Computed values

Formula & Symmetry & Case & Functional & Remark & Result & measured \\
\hline
pseudobrookite-type magnesium dititanate & - & Mg$_{\mathrm{i}}$ defect & r2SCAN with HSE06 band edges & further charges may be stable & full width at half maximum of the emission band at 300 K for hole capture at charge +1 0.55 eV & - \\
Ag₂MnAlSe₄ & I-4, No. 82 & (110) surface, Se-terminated, with AgAl beneath & r2SCAN+rVV10 & - & electron work function 5.9 eV & - \\
Lu$_2$O$_2$(O$_2$) & C2/m & (010) surface plane, LuO$_2$ termination above LuO$_2$, from the bulk band edges & r2SCAN & - & VBM depth below vacuum 4.8 eV & - \\
zinc-blende silicon carbide & - & (100) surface plane, Si termination above C & r2SCAN & - & electron work function 5.6 eV & SiC (3C, F-43m): work function 5.2 eV (300 K) \\
BaMnP$_2$O$_7$ & P-1 & - & r2SCAN+U & - & cell volume per atom 13 A^3/atom & - \\
SrMgGe & Pnma & Ge$_{\mathrm{i}}$ defect, Δμ at the growth limit of lowest defect ΔH$_f$ & r2SCAN with HSE06 band edges & - & defect formation energy of the +2 charge state for E$_F$ at the valence band edge 2.64 eV; defect formation energy of the +1 charge state for E$_F$ at the valence band edge 2.48 eV; defect formation energy of the 0 charge state for E$_F$ at the valence band edge 2.33 eV & - \\
monoclinic zirconium dioxide & P2$_1$/c & nearest-neighbor Cl$_{\mathrm{O}}$–Ga$_{\mathrm{Zr}}$ pair & HSE06 & - & binding energy of the complex (Cl$_{\mathrm{O}}^{+}$ + Ga$_{\mathrm{Zr}}^{-}$ -> (Cl$_{\mathrm{O}}$-Ga$_{\mathrm{Zr}}$)$^{0}$, positive = bound) 1.55 eV; binding energy of the complex (Cl$_{\mathrm{O}}^{-}$ + Ga$_{\mathrm{Zr}}^{-}$ -> (Cl$_{\mathrm{O}}$-Ga$_{\mathrm{Zr}}$)$^{2-}$, positive = bound) 1.52 eV & - \\
Zr$_4$TaN$_4$ & I4/m & neutral V$_{\mathrm{Zr}}$ defect, Zr-rich limit & r2SCAN & - & formation enthalpy 3.6 eV & - \\
Ba$_2$MgO$_3$ & C2/c & (10-1) surface plane, BaMg termination above BaO$_2$, from the bulk band edges & r2SCAN & - & EA -0.4 eV & - \\
Zr$_2$N$_2$Se & P6$_3$/mmc & (10-12) surface plane, Zr termination above N & r2SCAN & - & electron work function 3.9 eV & - \\
cuprite copper(I) oxide & - & Ag$_{\mathrm{Cu}}$ defect, Δμ at the growth limit of lowest defect ΔH$_f$ & r2SCAN with HSE06 band edges & - & defect formation enthalpy with the Fermi energy at midgap 0.52 eV & - \\
NiAs-type CrSb & P63/mmc & (10-11) surface, ending in half a plane of Cr over Sb & r2SCAN & - & specific surface energy 1.1 J m⁻² & - \\